Simulation summary

Formula & Method & Result \\
\hline
P6/mmm YSi2(11-20) on Pm-3m NiAl(110) & r2SCAN+rVV10 & work of separation 2.17 J/m²; shortest distance across 2.24 Å; contact potential -1.11 eV \\
Lu3Si5 contact on Si(111), with Sb segregated at the interface & DFT-r2SCAN & interface energy 0.50 J/m² \\